Simulation summary

Calculations on MnCo4Ni3 [P-4m2] (-0.8% biaxial strain in the (100) plane) with GGA-PBEsol yield a c lattice constant of 6.887 angstrom, a volumetric mass density of 9.231 g/cm^3, a mean NN distance of 2.427 angstrom, a shortest Co–neighbor distance in the first coordination shell of 2.411 angstrom, a first-shell Co bond distance (max.) of 2.496 angstrom and a lattice strain Δd/d_0 of the (100) planes of 0.926 %.